DFT results

Compound & Symmetry & Method & Remark & Formation energy [eV/atom] & observed \\
\hline
KAuS$_2$O$_8$ & P$\bar{1}$ & GGA-PBEsol & - & -1.32 & - \\
PbSnSSe & Pmm2 & DFT-LDA & doubtful: it includes the strain energy of another functional's geometry & -0.50 & - \\
HfTa$_2$SiC$_4$ & P3m1 & LAK & - & -0.14 & - \\
Ca$_2$Fe$_2$N$_3$ & C2/m & SCAN+rVV10 & doubtful: it includes the strain energy of another functional's geometry & -0.58 & - \\
Pt2ZrS3Te3 & P3m1 & SG4 & doubtful: it includes the strain energy of another functional's geometry & -0.59 & - \\
ordered Cd$_{0.5}$Hg$_{0.5}$BeS$_2$ & I$\bar{4}$2m & MACE-MPA-0 (machine-learned potential) & - & -0.63 & - \\
W$_2$VCr$_2$N$_5$ & R3m & GGA-PBEsol & doubtful & -0.50 & - \\
Cr3Si-type Nb$_3$Sb & - & LAK & - & -0.35 & - \\
BaAu3Ga & I4mm & r²SCAN & - & -0.63 & - \\
CsNa2As & R-3m & r²SCAN & - & -0.49 & - \\
Zr$_4$SiCdC$_2$ & P$\bar{6}$m2 & PET-MAD-S 1.6 (machine-learned potential) & - & -0.76 & - \\
Li$_5$PTe & P4/mmm & MACE-MPA-0 (machine-learned potential) & - & -0.76 & - \\
ZnSiO$_3$ & Cmcm & GGA-PBEsol & - & -2.10 & ZnSiO3 (phase not stated): formation enthalpy = -1260 kJ/mol (298 K) \\
Li2MgI4 & Cmmm & r²SCAN & - & -1.45 & - \\
Ta$_2$AlC MAX phase & P6$_3$/mmc & r²SCAN & - & -0.62 & - \\
Cd$_5$Al$_2$ & C2/c & r²SCAN & - & 0.16 & - \\
AlB$_3$N$_2$P$_2$ & Pmm2 & HSE & doubtful: it includes the strain energy of another functional's geometry & -0.34 & - \\
Y$_2$SbO$_2$ & I4/mmm & SevenNet-l3i5 (machine-learned potential) & - & -2.69 & - \\
cubic Laves phase TiCo$_2$ & - & RPA@PBEsol & doubtful: it includes the strain energy of another functional's geometry & -0.22 & - \\
Li$_2$WS$_4$ & I$\bar{4}$2m & vdW-DF2 & - & -1.27 & - \\
ScTiRh2 & P4/mmm & r²SCAN-L & doubtful: it includes the strain energy of another functional's geometry & -0.85 & - \\
Tl$_2$BaCd$_2$Se$_4$ & C2/m & r²SCAN & - & -0.96 & - \\
Al3 Ce1 Co2 & P6/mmm & r²SCAN & doubtful & -0.40 & - \\
Sc4Ru3Pd & Cmmm & r²SCAN & - & -0.74 & - \\